Calculated properties

ZrCoAs (Pnma) was studied in LDA, where its volume equals 14.4 Å³ per atom.
Within r²SCAN+rVV10, Cs₂PdI₅Br (I4mm) is found to have a theoretical band gap of 0.00 eV.